Calculated properties

| formula | space group | functional | ε′(633 nm) | imaginary relative permittivity (2nk) at 633 nm |
|---|---|---|---|---|
| intermetallic HfRu5Al4 | P4/mmm | r²SCAN | 2.9 | 7.2 |
| intermetallic Tb4IrIn | F-43m | r²SCAN | 4.1 | 15 |
| Ba2Pt6SnGe | C2/m | r²SCAN | 0.32 | 20 |
| AuGe5Se4 | I4/mmm | r²SCAN | -4.8 | 48 |
| Ca3ZnSc3S8 | R-3m | r²SCAN | 5.3 | 0.29 |
| intermetallic LaMnGa3 | I-4m2 | r²SCAN | 2.8 | 24 |
| Sr5Ni2Zn5 | C2/m | r²SCAN | -6.6 | 12 |
| YMgAu2Al2 | P-3m1 | r²SCAN | -4.8 | 9.6 |
| Sc3Pd2Al | P4/mmm | r²SCAN | -3.5 | 13 |
| intermetallic Sr3Ag4In2 | C2/m | r²SCAN | -9.4 | 15 |
| intermetallic TaWZn4 | F-43m | r²SCAN | 5.2 | 20 |
| intermetallic UNi2Al3 | P6/mmm | r²SCAN | 0.91 | 21 |
| intermetallic ScW2Mo3 | P4/mmm | r²SCAN | -2.9 | 31 |
| Ca3Cu6Sn5 | Immm | r²SCAN | -4.3 | 18 |
| intermetallic Hf2Cu2Ga | P4/mbm | r²SCAN | -0.03 | 22 |
| scandium palladium tin oxide (Sc4PdSnO) | Cmcm | r²SCAN | 5.4 | 20 |